According to DD-RSH-CAM, a Ca-on-Si substitution in zinc-blende Ge₀.₅Si₀.₅ has a closest calcium–germanium distance, charge state +1 of 2.74 Å, a distance of the Ca atom from the lattice site, charge +1 of 1.20 Å, a closest calcium–germanium distance, charge state 0 of 2.71 Å, a distance of the Ca atom from the lattice site, charge 0 of 1.16 Å, a closest calcium–germanium distance, charge state -1 of 2.73 Å and a distance of the Ca atom from the lattice site, charge -1 of 1.15 Å.
At the HSE06 level, a Ca-on-Si substitution in ordered Ge₀.₂₅Si₀.₇₅ (space group P4̄m2) (ordered alloy, Wyckoff position 2g with 2 Si and 2 Ge neighbors at an average distance of 2.38 Å) (remark: this charge state isn't settled) shows a closest calcium–germanium distance, charge state -2 of 2.81 Å and a distance of the Ca atom from the lattice site, charge -2 of 0.99 Å.
At the r²SCAN level, a substitutional Ca dopant in Ge shows a closest calcium–germanium distance, charge state 0 of 2.73 Å, a distance of the Ca atom from the lattice site, charge 0 of 1.30 Å, a closest calcium–germanium distance, charge state -2 of 2.82 Å and a distance of the Ca atom from the lattice site, charge -2 of 1.21 Å.